Computed values

DFT (r2SCAN) gives the 121Sb Mössbauer spectrum of Hf6In5Sb (Cmmm) an antimony isomer shift referenced to InSb of 1.05 mm/s, a Sb quadrupole coupling constant of 6.07 mm/s, an EFG V$_{zz}$ (Sb) of -13.9 ×10²¹ V/m² and a quadrupole asymmetry parameter for antimony of 0.37. r2SCAN+rVV10 gives AmAgBaS$_{3}$ (C2/m, no. 12) a magnetic moment per atom of 1.00 μB per atom. DFT (r2SCAN) gives Y2MgInC (P4/mmm) an imaginary part of the interband dielectric function at 0.5 eV of 13, an imaginary part of the interband dielectric function at 0.75 eV of 18, an imaginary part of the interband dielectric function at 1 eV of 16, an imaginary part of the interband dielectric function at 1.25 eV of 16, an imaginary part of the interband dielectric function at 1.5 eV of 13 and an imaginary part of the interband dielectric function at 2 eV of 12. r2SCAN+rVV10 gives HfGa$_{2}$F$_{6}$ (P-3m1, no. 164) a shortest Hf–F bond length of 2.00 Å and a shortest Ga–F bond length of 2.11 Å.